First-principles data

HSE predicts that MgHfIrTl (F$\bar{4}$3m) has a B$_{0}$ of 146 GPa. PET-OMAD-S (machine-learned potential) predicts that ScInAlN3 (P3m1) has a B$_{0}$ of 209 GPa. GGA-PBEsol predicts that Al$_{5}$Ge (Cmmm) has a B$_{0}$ of 78 GPa. r²SCAN gives Sb$_{2}$AlP$_{2}$As (P$\bar{3}$m1) a B$_{0}$ of 85 GPa. GGA-PBEsol predicts that YScAg$_{2}$ (Fm$\bar{3}$m) has a B$_{0}$ of 83 GPa. GGA-PBEsol gives NbIrGe (P$\bar{6}$m2) a B$_{0}$ of 244 GPa. GGA-PBEsol predicts that Sc3Bi2 (R-3m) has a B$_{0}$ of 53 GPa. PET-OMAD-S (machine-learned potential) predicts that Ba2SSe (R-3m) has a B$_{0}$ of 41 GPa. SevenNet-l3i5+D3(BJ) (machine-learned potential) gives Na$_{2}$Li$_{2}$SnO$_{4}$ (C2/m) a B$_{0}$ of 70 GPa. MACE-MPA-0 (machine-learned potential) gives BaSrLaTaO6 (R3) a B$_{0}$ of 116 GPa. GGA-PBEsol gives Pt2Mo-type MoNi$_{2}$ (Immm) a B$_{0}$ of 259 GPa. GGA-PBEsol predicts that MgGa$_{2}$ (P6/mmm) has a B$_{0}$ of 56 GPa.